Computed values

a-In-Ga-Zn-O (In:Ga:Zn = 2:1:3) containing an H_i defect was studied in HISS (remark: a learned potential made the glass; not checked against measurements; some of its traps are shallow in r2SCAN, and may ionise in a larger cell), where its site-to-site spread (1σ) in the energy of an OH group next to two trapped electrons, referenced to the hydride, for charge state -1 equals 0.50 eV. A B-on-O substitution (B_O) in magnesium aluminum oxide spinel was studied in hybrid DFT (HSE06), where its emission bandwidth at 300 K for hole capture by a center of charge +2 equals 0.95 eV. A Zn interstitial defect (Zn_i) in cobalt disilicide (CoSi2) (space group Fm-3m, cubic) was studied in RPBE (remark: not checked against measurements), where its defect formation energy relative to the lowest-energy Zn site at the Co-rich limit where a native defect becomes spontaneous equals 0.93 eV, its defect formation energy relative to the lowest-energy Zn site at the Si-rich limit where a native defect becomes spontaneous equals 1.22 eV and its ΔE_f relative to the most stable Zn site (midpoint chemical potentials) equals 0.77 eV. CCHCHCHC adsorbed on Mo(110) precovered with 10.7 O per nm² (1.12 nm² cell) was studied in optB88-vdW//rev-vdW-DF2 (remark: the same calculation in rev-vdW-DF2 missed its lab check on clean surfaces; the layer rearranges into a higher form than its reference, and a lower one may exist; the layer has a lower arrangement that the search missed), where its formation energy with CH4(g) and H2(g) as reference states equals 4.87 eV and its ΔΔE_ads vs. clean surface (positive = weaker binding) equals 1.18 eV. Within transition-state theory with Eckart tunneling on ωB97M-V//ωB97X-D3(BJ), the gas-phase reaction MoOCl4 + Si(OCH3)(OSiH3)3 → MoO(OSi(OSiH3)3)Cl3 + CH3Cl (second reactant: a molecular model of a methoxy group; surface modeled: silica) (remark: not checked against measurements) is found to have a base-10 logarithm of the high-pressure-limit probability of reaction per collision at 100 °C of -32.6, a base-10 logarithm of the high-pressure-limit probability of reaction per collision at 200 °C of -27.2, a base-10 logarithm of the high-pressure-limit probability of reaction per collision at 300 °C of -23.6 and a base-10 logarithm of the high-pressure-limit probability of reaction per collision at 400 °C of -21.1. Within r2SCAN-D4//ωB97X-D3(BJ), the gas-phase dissociative ionization e⁻ + Ge(NHMe)4 → Ge(NHMe)3 + NHMe⁺ (rearranged) + 2 e⁻ (remark: not checked against measurements) is found to have an E_th (thermochemical, 0 K) of 9.23 eV. Within HSE06-D3(BJ)//r2SCAN+rVV10, the reaction O-H* + O-ZrCl3* → (O)2ZrCl2* + HCl (later ligand exchange; following O-H* + ZrCl4 → O-ZrCl3* + HCl; the grafted Zr is bonded to one O and one OH of the surface) on amorphous SiO2 surface with an OH density of 4.1 nm⁻² (in-plane supercell area 1.45 nm²) (remark: r2SCAN+rVV10 missed its lab check on barriers; a higher saddle may lie on the way; one patch of a glass that a learned potential made; the saddle may be that of another motion) is found to have an E_act of 0.51 eV, a ΔE‡_rev (adsorbed products) of 0.00 eV and an energetic span of the reaction path, desorption included (largest rise from any state to a later one) of 0.80 eV. Within ωB97M-V//r2SCAN+rVV10, the etch reaction InF3(s) + HCOOH(g) → InF2(HCOO)(g) + HF(g) of bulk crystalline InF3 (space group R-3c) (remark: only r2SCAN+rVV10 has a lab check's verdict) is found to have a total reaction energy per atom removed of 2.89 eV.